Computed values

Calculations on GaCo$_{2}$Ho in Pmma with r²SCAN yield a volume of 16.1 Å³/atom.